Formula & Symmetry & Case & measured & Functional & Remark & Result \\
\hline
hexagonal close-packed titanium & - & ε$_{biax}$ = +1% in the (0001) plane, all other strains zero & - & DFT (PBE) & - & mean distance to the nearest neighbour 2.883 Å; shortest distance from Ti to its first shell of neighbours 2.883 Å; longest distance from Ti to its first shell of neighbours 2.963 Å \\
GeInGa$_{3}$Te$_{7}$ & No. 156 & - & - & PET-OMAD-S (machine-learned potential) & doubtful: it includes the strain energy of another functional's geometry & formation energy -0.17 eV per atom \\
NiCuAl$_{2}$ & No. 123 & in the RuCuAl$_{2}$ lattice & - & DFT (PBEsol) & - & mean distance to the nearest neighbour 2.565 Å; mean distance from the Ni site to its 8 nearest neighbours 2.565 Å \\
Fe3CoNi8 & Pmmm & - & - & MEAM (force field) & - & lowest optical phonon at the zone centre (negative if imaginary) 104.0 cm⁻¹ \\
Co$_{3}$PdSi$_{4}$ & No. 146 & - & - & SevenNet-l3i5 (machine-learned potential) & - & bulk modulus 216 GPa \\
Hf2Zr3CN4 & R-3m & +0.5% biaxial strain in the (0001) plane & - & r2SCAN meta-GGA & - & volume 12.1 Å³ per atom \\
Bi$_{2}$SbTe$_{3}$ & No. 164 & ε$_{biax}$ = -2.4% in the (0001) plane, all other strains zero & - & DFT-LDA & - & density of states within about 0.2 eV of the Fermi level 0.617 states/eV per atom \\
ordered CdS$_{0.5}$Se$_{0.5}$ & No. 156 & - & - & PBEsol+D3(BJ) & doubtful: it includes the strain energy of another functional's geometry & formation energy -0.53 eV per atom \\
BiSbSe$_{3}$ & - & sheet, +1% equibiaxial in-plane strain & - & r2SCAN meta-GGA & doubtful & electron affinity 5.10 eV \\
wurtzite InAs & P63mc & -1% uniaxial strain along [1-100] & unstrained InAs (F-43m): density = 5.68 g/cm³ (300 K); unstrained InAs (wurtzite, P63mc): a = 4.274 Å & DFT (PBE) & - & lattice constant a 4.340 Å; lattice constant c 7.186 Å; density 5.338 g/cm³; mean distance to the nearest neighbour 2.669 Å; shortest distance from As to its first shell of neighbours 2.669 Å; longest distance from As to its first shell of neighbours 2.686 Å \\
NbVWS8 & Cm & - & - & DFT (PBEsol) & - & volume 26.7 Å³ per atom \\
Ni$_{3}$AgCuIn & No. 187 & pressurized to 2.5 GPa & - & DFT-LDA & - & density of states within about 0.2 eV of the Fermi level 0.645 states/eV per atom \\